Computed values

DFT-HSE06 gives Na2BaW2O8 (space group P-3) a theoretical minimum direct band gap of 6.37 eV.

DFT-r2SCAN predicts that B$_{5}$P (space group P4mm) has a total magnetic moment per atom of 0.00 μB per atom.

an optimally tuned hybrid (PBE-based, with a spin-orbit correction) gives TlTaKrCl$_{6}$ (space group F-43m) a theoretical band gap indirectness (E$_{dir}$ − E$_{g}$) from the optimally tuned hybrid of 0.00 eV.

r2SCAN+rVV10 predicts that MnPtTe$_{3}$ (space group P-3m1) has a max. atomic moment of 4.05 μB, a net magnetization of 0.00 T, a modulus of the electron spin polarization P(E$_{F}$) of 0.0 % and a lowest energy among non-FM spin configurations, referenced to FM of -319 meV per magnetic atom.